Task: estimate the SevenNet-l3i5 (machine-learned potential) result for α-cristobalite-like CO2 (P41212).
Answer: enthalpy of formation -0.80 eV per atom